Computed values

compound, space group, case, theory, remark, calculated band gap [eV]
(100) tetragonal Hg2SeTe surface, "P-4m2, no. 115", 15.7 Å film, DFT (LDA), doubtful: the gap is so narrow that the bands may be crossed or inverted, 0.1